Task: estimate the GGA-PBEsol result for O13 Pb4 Sn2 Ta2 (Imm2, No. 44).
Answer: density 9.099 g/cm³, mean distance to the nearest neighbour 2.066 Å, lattice constant a 7.456 Å, lattice constant b 7.514 Å, lattice constant c 10.66 Å and mean distance from the Ta site to its 6 nearest neighbours 1.979 Å

Task: estimate the GGA-PBEsol result for I1 N1 Pt3 Sn2 (R3m, No. 160).
Answer: density 11.13 g/cm³, mean distance to the nearest neighbour 2.230 Å, lattice constant a 6.302 Å, lattice constant c 12.54 Å and mean distance from the Pt site to its first shell of neighbours 2.016 Å

Q: What does GGA-PBE give for ordered Ba0.5Ca0.5MnO3 (P4/mmm, No. 123) (remark: not the ground state)?
A: The density is 5.510 g/cm³, the mean distance to the nearest neighbour is 2.085 Å, the lattice constant a is 5.484 Å, the lattice constant c is 3.840 Å and the mean distance from the Mn site to its 6 nearest neighbours is 1.934 Å.

Task: estimate the GGA-PBE result for In2 N1 P1 (P3m1, No. 156).
Answer: density 5.431 g/cm³, mean distance to the nearest neighbour 2.296 Å, lattice constant a 3.878 Å, lattice constant c 6.447 Å and mean distance from the P site to its 4 nearest neighbours 2.510 Å

Task: estimate the r2SCAN meta-GGA result for ordered InP0.25As0.5Sb0.25 (P3m1, No. 156) (ordered P3m1 structure with 30% unlike-atom pairs).
Answer: density 5.377 g/cm³, mean distance to the nearest neighbour 2.641 Å, lattice constant a 4.352 Å and lattice constant c 28.69 Å

Task: estimate the GGA-PBE result for Al6 As6 Ga1 P1 (R3m, No. 160).
Answer: density 3.647 g/cm³, mean distance to the nearest neighbour 2.460 Å, lattice constant a 4.031 Å, lattice constant c 69.14 Å and mean distance from the P site to its 4 nearest neighbours 2.427 Å

Task: estimate the GGA-PBEsol result for Ca2 Cd1 Ni1 O6 (P4/mmm, No. 123).
Answer: density 4.697 g/cm³, mean distance to the nearest neighbour 2.033 Å, lattice constant a 3.958 Å, lattice constant c 7.836 Å and mean distance from the Cd site to its 6 nearest neighbours 2.049 Å

Q: What does GGA-PBEsol give for PbZnS2 (R-3m)?
A: The density is 6.891 g/cm³, the mean distance to the nearest neighbour is 2.651 Å, the lattice constant a is 3.818 Å, the lattice constant c is 19.28 Å and the mean distance from the Zn site to its 6 nearest neighbours is 2.564 Å.

Task: estimate the PBE+D3(BJ) result for ordered TlGaSe1.5Te0.5 (P3m1, No. 156).
Answer: density 6.643 g/cm³, mean distance to the nearest neighbour 2.641 Å, lattice constant a 4.015 Å, lattice constant c 16.34 Å and mean distance from the Tl site to its 4 nearest neighbours 2.791 Å

Q: What does GGA-PBEsol give for Fe1 Ga2 Mn1 (P4/mmm, No. 123)?
A: The density is 8.309 g/cm³, the mean distance to the nearest neighbour is 2.581 Å, the lattice constant a is 2.651 Å, the lattice constant c is 7.119 Å and the mean distance from the Fe site to its 8 nearest neighbours is 2.578 Å.

Task: estimate the GGA-PBEsol result for AlBP2 (P3m1).
Answer: density 2.623 g/cm³, mean distance to the nearest neighbour 2.080 Å, lattice constant a 3.488 Å, lattice constant c 5.993 Å and mean distance from the Al site to its 4 nearest neighbours 2.290 Å

Q: What does PBE+D3(BJ) give for Al1 N3 P2 (P3m1, No. 156)?
A: The density is 3.363 g/cm³, the mean distance to the nearest neighbour is 1.809 Å, the lattice constant a is 2.795 Å, the lattice constant c is 19.11 Å and the mean distance from the P site to its 3 nearest neighbours is 1.786 Å.

Task: estimate the r2SCAN meta-GGA result for Cd3 S2 Sn1 Te2 (P4/mmm, No. 123).
Answer: density 6.316 g/cm³, mean distance to the nearest neighbour 2.854 Å, lattice constant a 4.135 Å, lattice constant c 11.92 Å and mean distance from the Cd site to its 6 nearest neighbours 2.933 Å

Q: What does GGA-PBE give for Cr1 Ni1 O2 (P3m1, No. 156)?
A: The density is 6.025 g/cm³, the mean distance to the nearest neighbour is 2.059 Å, the lattice constant a is 3.034 Å, the lattice constant c is 14.80 Å and the mean distance from the Cr site to its 6 nearest neighbours is 2.077 Å.

Q: What does GGA-PBE give for Al1 In1 O3 (R3c, No. 161)?
A: The density is 5.981 g/cm³, the mean distance to the nearest neighbour is 1.950 Å, the lattice constant a is 5.197 Å, the lattice constant c is 13.52 Å and the mean distance from the In site to its 6 nearest neighbours is 2.212 Å.

Task: estimate the GGA-PBEsol result for CuPt-ordered GaAlAs2 (R3m).
Answer: density 4.497 g/cm³, mean distance to the nearest neighbour 2.453 Å, lattice constant a 4.008 Å, lattice constant c 19.63 Å and mean distance from the As site to its 4 nearest neighbours 2.454 Å

Task: estimate the GGA-PBE result for Pb2ZrNbO6 (P4/mmm).
Answer: density 8.193 g/cm³, mean distance to the nearest neighbour 2.218 Å, lattice constant a 4.130 Å, lattice constant c 8.254 Å and mean distance from the Nb site to its 6 nearest neighbours 2.045 Å

Task: estimate the DFT-LDA result for La1 O4 Ta1 (P-4m2, No. 115).
Answer: density 8.845 g/cm³, mean distance to the nearest neighbour 2.151 Å, lattice constant a 3.581 Å, lattice constant c 5.619 Å and mean distance from the La site to its 8 nearest neighbours 2.430 Å

Q: What does r2SCAN meta-GGA give for zinc-blende SnC?
A: The density is 6.736 g/cm³, the mean distance to the nearest neighbour is 2.187 Å, the lattice constant a is 5.051 Å and the mean distance from the Sn site to its 4 nearest neighbours is 2.187 Å.

Q: What does GGA-PBE give for PtPdCo2Si4 (Pm)?
A: The density is 8.206 g/cm³, the mean distance to the nearest neighbour is 2.326 Å, the lattice constant a is 5.303 Å, the lattice constant b is 3.417 Å, the lattice constant c is 5.938 Å and the β of the conventional cell is 90.78 °.

Q: What does GGA-PBE give for Cu (Fm-3m, No. 225)?
A: The density is 8.899 g/cm³, the mean distance to the nearest neighbour is 2.560 Å, the lattice constant a is 3.620 Å and the mean distance from the Cu site to its 12 nearest neighbours is 2.560 Å.
Measurements on it find a density of 8.92 g/cm³ (cubic, 293 K) and a = 3.61 Å (fcc, 298 K).

Q: What does GGA-PBEsol give for Al3 C4 Hf1 Nb1 (P-6m2, No. 187)?
A: The density is 6.518 g/cm³, the mean distance to the nearest neighbour is 2.072 Å, the lattice constant a is 3.296 Å, the lattice constant c is 21.68 Å and the mean distance from the Nb site to its 6 nearest neighbours is 2.325 Å.

Q: What does GGA-PBE give for anatase HfO2 (I41/amd, No. 141)?
A: The density is 8.238 g/cm³, the mean distance to the nearest neighbour is 2.066 Å, the lattice constant a is 4.005 Å, the lattice constant c is 10.58 Å and the shortest distance from Hf to another atom is 2.066 Å.
Experiment gives HfO2 (phase not stated) a density of 10.2 g/cm³.

Task: estimate the GGA-PBEsol result for Li2 Mg1 O7 Ta2 (I4/mmm, No. 139).
Answer: density 6.144 g/cm³, mean distance to the nearest neighbour 2.018 Å, lattice constant a 3.904 Å, lattice constant c 18.16 Å and mean distance from the Mg site to its 12 nearest neighbours 2.671 Å